Computed values

compound  space group  case  theory  hole effective mass (harmonic mean over directions) [m0]
ordered Cd0.8Zn0.2S  Cm  -  PW91  0.336
ordered PbSe0.5S0.5  -  2D form  r²SCAN  0.171